DFT results

| formula | case | method | remark | result |
|---|---|---|---|---|
| a-In-Zn-O (cation ratio In:Zn = 1:5) | Zn atom (bonded to 4 O; 2.82 Å from the defect) at an O vacancy with one H 2.3 Å away (charge -1; as H on metal; the missing O was bonded to 1 In and 4 Zn; the metals nearest to the vacant site are Zn at 1.5 Å, Zn at 1.7 Å, Zn at 2.0 Å, Zn at 2.4 Å and In at 2.4 Å) | HSE06 on r2SCAN geometries | such values missed their lab check; a learned potential made the glass; it may ionize in a larger cell; metals trap two of the electrons, and in HSE06 such forms are almost never as stable as charge +1 | ⁶⁷Zn quadrupolar coupling constant C_Q -9.6 MHz |
| a-Ga-Zn-O (cation ratio Ga:Zn = 1:5) | Zn atom (bonded to 4 O; 3.76 Å from the defect) at an O vacancy with one H 2.3 Å away (charge -1; as H on metal; the missing O was bonded to 1 Ga and 3 Zn; the metals nearest to the vacant site are Zn at 1.3 Å, Ga at 1.5 Å, Zn at 2.0 Å, Zn at 2.4 Å and Zn at 3.5 Å) | HSE06 on r2SCAN geometries | such values missed their lab check; a learned potential made the glass; metals trap two of the electrons, and in HSE06 such forms are almost never as stable as charge +1 | ⁶⁷Zn quadrupolar coupling constant C_Q 27.5 MHz |
| amorphous indium gallium zinc oxide with an atomic ratio of In:Ga:Zn = 1:3:6 | Zn atom (bonded to 3 O and 1 H; to 4 O without the defect; 1.69 Å from the defect) at an O vacancy holding one H (charge +1; as H on metal; the missing O was bonded to 4 Zn; nearest metals Zn at 1.8 Å, Zn at 2.1 Å, Zn at 2.7 Å, Zn at 2.8 Å and Ga at 3.5 Å) | DFT-r2SCAN | such values missed their lab check; a learned potential made the glass | ⁶⁷Zn quadrupolar coupling constant C_Q -10.4 MHz; quadrupole asymmetry parameter η 0.66 |
| a-In-Zn-O (cation ratio In:Zn = 1:3) | Zn atom (bonded to 4 O; 3.96 Å from the defect) at an O vacancy with one H 3.4 Å away (charge -1; as H on metal; the missing O was bonded to 4 Zn; the metals nearest to the vacant site are In at 1.8 Å, Zn at 1.9 Å, Zn at 1.9 Å, Zn at 2.7 Å and Zn at 3.1 Å) | DFT-r2SCAN | such values missed their lab check; a learned potential made the glass; it may ionize in a larger cell; metals trap two of the electrons, and in HSE06 such forms are almost never as stable as charge +1 | ⁶⁷Zn quadrupolar coupling constant C_Q 23.4 MHz; quadrupole asymmetry parameter η 0.83 |